HSE06 hybrid DFT gives diffusion of boron via Si⁰–Si²⁺–O in Si(001)/SiO2 interface model B (entry 20, d(Si–Si) = 2.36 Å, ∠Si–O–Si = 142°) an energy difference for the hop (final minus initial) of -0.550 eV and an energy barrier for the hop of 1.15 eV. PET-MAD (a learned potential) gives N hopping along Si²⁺-Si²⁺-CH2(for O) at a Si(110)/SiO2 interface, model A (entry 69: Si-Si 2.34 Å, Si-O-Si 151°) at +4.4% strain an energy difference for the hop (final minus initial) of 3.06 eV and an energy barrier for the hop of 3.11 eV. PET-MAD (a learned potential) predicts that O hopping along O-Si⁴⁺-O in amorphous SiO2, model G (around 70: Si-O-Si 132° and 141°) has an energy difference for the hop (final minus initial) of 1.16 eV and an energy barrier for the hop of 1.44 eV. PET-MAD (a learned potential) predicts that B diffusion via the Si³⁺-O-Ga path, with Ga on the Si⁴⁺ site, at a +0.4%-strained rough Si(001)/SiO2 interface (across site 28, ∠Si-O-Si = 163°) has an energy difference for the hop (final minus initial) of 0.0961 eV and an energy barrier for the hop of 1.27 eV.